DFT results

Calculations on a recoiling O atom in MgO (space group Fm-3m) (bonded to 6 Mg, 184-atom cell at 0 K, kicked along [0.63 1 -0.58], 40° from pointing at a bonded neighbour, on a line that passes 0.9 Å from the Mg atom 3.5 Å ahead, one trajectory after a recoil of 81 eV) with r2SCAN molecular dynamics yield a final N_vac(Mg) of 0.00, a final N_vac(O) of 1, a number of surviving interstitials, off-site atoms and antisites of 2, a like-atom replacement count of 0.00 and a final displacement of the primary knock-on atom of 4.8 Å.